- PdMgSn in F-43m: HSE03 lowest optical phonon at the zone centre (negative if imaginary) 150.6 cm⁻¹
- BaCaPd in P21/m, constrained to the BaCaNi lattice: PBEsol lowest optical phonon at the zone centre (negative if imaginary) 61.89 cm⁻¹
- AgIn4Ni in P4/mmm, under an applied pressure of 3 GPa: HSE06 lowest optical phonon at the zone centre (negative if imaginary) 77.27 cm⁻¹
- Ag2TeF6 in R-3: rVV10 lowest optical phonon at the zone centre (negative if imaginary) -111.8 cm⁻¹
- Al2NiRh in I-4m2: MACE-MPA-0 (machine-learned potential) lowest optical phonon at the zone centre (negative if imaginary) 133.6 cm⁻¹
- AlNaS2 in C2/c, constrained to the InAlS2 lattice: MACE-MPA-0 (machine-learned potential) lowest optical phonon at the zone centre (negative if imaginary) -33.45 cm⁻¹
- Au3Ta in Pmmn: PBEsol lowest optical phonon at the zone centre (negative if imaginary) 57.96 cm⁻¹
- GaAl2B2Sb5 in R3m, -1.5% uniaxial strain along [0001]: PBEsol lowest optical phonon at the zone centre (negative if imaginary) 34.37 cm⁻¹
- InLiS2 in R-3m: MACE-MPA-0+D3(BJ) (machine-learned potential) lowest optical phonon at the zone centre (negative if imaginary) 155.7 cm⁻¹
- GeMg2P4Sn in I-4: PET-MAD-S 1.6 (machine-learned potential) lowest optical phonon at the zone centre (negative if imaginary) 102.4 cm⁻¹, mean lattice thermal conductivity at 300 K 16.89 W/(m K), lattice thermal conductivity across the c axis at 300 K 16.50 W/(m K), lattice thermal conductivity along the c axis at 300 K 17.67 W/(m K), mean lattice thermal conductivity at 300 K with a single isotope of each element 17.84 W/(m K)
- CClN in Pmmn, under an applied pressure of 3 GPa: LDA lowest optical phonon at the zone centre (negative if imaginary) 107.0 cm⁻¹
- Pb4SSeTe2 in Pm: LDA lowest optical phonon at the zone centre (negative if imaginary) 21.69 cm⁻¹
- InGa3As2Sb2 in R3m, +3% biaxial strain in the (11-20) plane: r2SCAN lowest optical phonon at the zone centre (negative if imaginary) 34.99 cm⁻¹
- BaP2Ta in R-3m: PET-OMat-S (machine-learned potential) lowest optical phonon at the zone centre (negative if imaginary) 73.12 cm⁻¹
- Cl6In2LaRb in R3, +1.6% (10-10) biaxial strain, out-of-plane dimension fixed: PBEsol lowest optical phonon at the zone centre (negative if imaginary) 40.44 cm⁻¹, mean electronic relative permittivity 3.218, long-wavelength refractive index (mean over directions) 1.794
- TiS in P63/mmc, -3.6% uniaxial strain along [1-100]: HSE06 lowest optical phonon at the zone centre (negative if imaginary) 254.1 cm⁻¹
- AsTe3 in P4/mmm: r2SCAN lowest optical phonon at the zone centre (negative if imaginary) -35.79 cm⁻¹
- Sr2Zn3Al in Cm: PBEsol lowest optical phonon at the zone centre (negative if imaginary) 65.40 cm⁻¹, electron-phonon coupling constant λ 0.416, electrons' mean free path at 300 K 5.807 nm
- GeSi in P63mc, (10-10) biaxial strain, ε = -0.5%: PBEsol lowest optical phonon at the zone centre (negative if imaginary) 60.29 cm⁻¹
- Nb6C2ON3 in Cm, +2.4% biaxial strain in the (001) plane, other dimensions held: PBEsol lowest optical phonon at the zone centre (negative if imaginary) 174.0 cm⁻¹
- SrZrO3 in R-3c: PBEsol lowest optical phonon at the zone centre (negative if imaginary) -52.41 cm⁻¹
- wurtzite GaP in P63mc: r2SCAN+D4 lowest optical phonon at the zone centre (negative if imaginary) 80.84 cm⁻¹, mean electronic relative permittivity 9.143, long-wavelength refractive index (mean over directions) 3.024; vs expt.: GaP (cubic, F-43m): electronic permittivity 9.1; GaP (sphalerite, F-43m): refractive index 3.2
- HfSe3 in P21/m, -0.75% uniaxial strain along [010]: rVV10 lowest optical phonon at the zone centre (negative if imaginary) 43.53 cm⁻¹
- ScPt2Si2 in I4/mmm, on the lattice of ScNi2Si2: SevenNet-l3i5 (machine-learned potential) lowest optical phonon at the zone centre (negative if imaginary) 90.06 cm⁻¹
- LaPdPb in P63mc: PET-OMAD-S (machine-learned potential) lowest optical phonon at the zone centre (negative if imaginary) 66.51 cm⁻¹
- Cu8PdPt in P4/m: PBEsol lowest optical phonon at the zone centre (negative if imaginary) 102.8 cm⁻¹
- Br6Cs2MnSr in P-3m1: r2SCAN lowest optical phonon at the zone centre (negative if imaginary) 22.79 cm⁻¹
- GeLa2Rh3 in R-3m: r2SCAN lowest optical phonon at the zone centre (negative if imaginary) 71.95 cm⁻¹
- MoInO4 in Cmmm: PET-OMat-S (machine-learned potential) lowest optical phonon at the zone centre (negative if imaginary) 100.8 cm⁻¹
- Cu8Sc2TiZr in I4/mmm: PBEsol lowest optical phonon at the zone centre (negative if imaginary) 40.82 cm⁻¹
- CdFr2H4 in I4/mmm, applied [001]–[110] shear of +3.6%: HSE06 (remark: doubtful: two programs disagree under PBEsol) lowest optical phonon at the zone centre (negative if imaginary) -186.6 cm⁻¹
- Au2LaO6Sc in P2/m: SevenNet-0 (machine-learned potential) lowest optical phonon at the zone centre (negative if imaginary) 49.08 cm⁻¹